According to DFT (PBEsol), Al7P3AsSb3 in R3m (remark: doubtful: the gap is so narrow that the bands may be inverted) has a directional harmonic mean hole mass ⟨1/mh*⟩⁻¹ of 0.278 mₑ.